Simulation summary

| formula | case | theory | remark | result |
|---|---|---|---|---|
| bare GaAs(110) | surface Ga atom (bonded to 3 As, and to O of the adsorbate; 0.5 Å below the adsorbate-free surface's top heavy atom) beside intact adsorbed iPrOH, coverage 0.74 per nm² | r2SCAN ΔSCF on r2SCAN+rVV10 geometries | its lab check passed, but had no case like this | ΔBE(Ga 2p3/2) vs. the substrate peak 0.17 eV; initial-state contribution to the Ga 2p3/2 core-level shift relative to the substrate peak -0.20 eV; final-state contribution to the Ga 2p3/2 core-level shift relative to the substrate peak 0.37 eV |
| bare β-Ga₂O₃ (010) surface | surface Ga atom (bonded to 4 O, and to Cl of the adsorbate; 0.3 Å below the adsorbate-free surface's top heavy atom) beside reacted ZrCl4 (split into Cl3Zr (on Ga and O) and Cl (on Ga)), adsorption density 0.73 nm⁻² | PBEsol ΔSCF on r2SCAN+rVV10 geometries | its lab check passed, but had no case like this; the surface is metastable, as it has a lower form; other products may be lower | ΔBE(Ga 2p3/2) vs. the substrate peak 0.14 eV |